MgAsSe2Br in C2/m; HSE06; calculated band gap 1.85 eV